Calculated properties

At the HSE06 on r²SCAN geometries level, an O atom (bonded to 3 In and 1 Ga; to 3 In without the defect; 2.60 Å from the defect) at interstitial H (charge -1; as H on metal; nearest metals In at 1.8 Å, In at 1.9 Å, Zn at 2.6 Å, Ga at 2.8 Å and In at 3.4 Å) in amorphous InGaZnO4 of low density (5.24 g/cm³) (remark: such values missed their lab check; a learned potential made the glass; usually not the lowest form at this charge; includes a lasting rearrangement of the glass) shows an electric quadrupole coupling constant C_Q of the O-17 nucleus of 3.00 MHz.